- Co_Cu substitutional defect at the (112) symmetric [1-10]-tilt grain boundary in θ-CuAl₂, one segregated atom for every 0.83 nm² of boundary: PBEsol (remark: not checked against measurements) lowest segregation energy, referenced to a substitutional site in bulk CuAl₂ (negative values favour segregation) -0.52 eV